Within PBEsol ΔSCF on r²SCAN geometries, the Al-Ta pair (AlZr–TaHf) in ZrHfO4 (Pc) (polar orthorhombic phase, Hf and Zr in alternate (001) planes, charge -2, atom: Ta with 6 O at 1.98 to 2.19 Å and 1 Zr at 2.91 Å, part of the defect) (remark: such values missed their lab check, which had only other elements; the frozen core may make Ta's shifts 10 to 20% too large) is found to have a ΔEB(Ta 4f) relative to Ta_Hf (q = +1) of -2.18 eV.

Within RPBE on r²SCAN geometries, one impact of a neutral 25 eV Ar atom on initially bare TiN(100), after 2.8 exchanges per nm² of N for 3 Cl (incident along the normal, aimed at a point 0.1 Å from the highest Ti atom, on a line that passes 0.10 Å from Ti at the top and 0.09 Å from N 1.9 Å below the top, slab at 0 K, at the moment of the greatest force on the projectile) (remark: not checked against measurements; one trajectory, not a mean) is found to have an E_pot − E_pot(slab at rest, projectile at ∞) of 16.54 eV.

Within hybrid DFT (HSE06), a regular C-O bond near the SiO2/4H-SiC(1-100) interface (0.4 Å into the amorphous SiO2 from interface 1, total charge 0, reaction: C-O + H2O → C-OH + H-O) (remark: one path at one site in one model; may include a change elsewhere in the stack; the reactants have a lower arrangement; the products have a lower arrangement; not checked against measurements) is found to have a ΔE = E_final − E_initial of 0.54 eV.

Within RPBE, Al diffusion along the coincidence interface of Rh(111) with Al-terminated α-Al2O3(0001) (surface cell ratio 3:1, misorientation 30°, ε1 = -2.2% and ε2 = -2.2% in Al2O3) (remark: the same calculation in r2SCAN missed its lab check; an idealized interface; the cell's two interfaces act on each other across the thin layer) is found to have a ΔE_seg (reference: most stable solute site in bulk Rh, negative = segregation favored) of -0.35 eV.